DFT (PBEsol) run on Ta2O5 (space group Pmmn, No. 59), -1% uniaxial strain along [100] finished: cell parameter a = 3.807 Å, b-axis length = 13.09 Å, unit-cell parameter c = 3.868 Å, density = 7.615 g/cm³, average nearest-neighbour interatomic distance = 1.928 Å, minimum first-shell distance around Ta = 1.903 Å; vs measured: unstrained Ta2O5 (β, orthorhombic): density = 8.18 g/cm³
DFT (r2SCAN) run on MoFeIr2 (space group P4/mmm, No. 123), +2.4% uniaxial strain along [001], other dimensions held finished: near-Fermi-level density of states (DOS, window half-width ≈ 0.2 eV) = 0.644 states/eV per atom, average electron speed at the Fermi level = 4.265 10⁵ m/s, ΔE vs. the undeformed cell = 13.07 meV atom⁻¹, uniaxial stress (tension positive) = 12.59 GPa
DD-RSH-CAM run on C2H6N10O2 (space group P-1, No. 2), at 4 GPa finished: theoretical band gap Eg = 5.71 eV
DFT (PBEsol) run on baddeleyite-type TaNO, at 10 GPa finished: directionally averaged hole effective mass (harmonic mean) = 1.258 m0
DFT (PBEsol) run on BeCu2SiS4 (space group I-42m) finished: theoretical band gap Eg = 1.47 eV
DFT (r2SCAN) run on MoCo3Si4 (space group R3), -1% biaxial strain in the (0001) plane finished: strain perpendicular to the (0001) plane = 0.832 %
DFT (r2SCAN) run on GaAl4N5 (space group I4/m, No. 87), -3% uniaxial strain along [100] finished: directionally averaged hole effective mass (harmonic mean) = 0.592 m0, ΔE vs. the undeformed cell = 10.68 meV atom⁻¹, uniaxial stress (tension positive) = -13.87 GPa
MACE-MPA-0 (machine-learned potential) run on Li2BaSnSTeSe2 (space group Cm, No. 8) (remark: without LO-TO splitting) finished: top zone-centre optical mode = 315 cm-1
PBEsol+DMFT run on Co2Pt2PdNi (space group P4mm, No. 99), -1.5% biaxial strain in the (001) plane finished: largest screened d-shell local moment in the paramagnetic phase = 1.489 Bohr magnetons, maximum equal-time d-shell moment = 1.857 Bohr magnetons, mass enhancement m*/m = 2.970
SCAN+rVV10 run on PbHg3Te4 (space group I-42m, No. 121) (remark: doubtful: the gap is so narrow that the bands may be inverted) finished: directionally averaged hole effective mass (harmonic mean) = 0.650 m0
DFT (PBEsol) run on Sc4ZrN5 (space group I4/m), on the lattice of Y4ZrN5 finished: near-Fermi-level density of states (DOS, window half-width ≈ 0.2 eV) = 0.177 states/eV per atom, modulus of rigidity (Hill average) = 88.71 GPa, isotropic Young's modulus in the Voigt–Reuss–Hill (VRH) scheme = 197.2 GPa, elastic stiffness c11 = 175.2 GPa, elastic stiffness c12 = 20.64 GPa, elastic stiffness c13 = 54.88 GPa
HLE17 run on B1 CdS finished: theoretical minimum vertical band gap = 2.273 eV; vs measured: CdS (P63mc): band gap = 2.4 eV (295 K)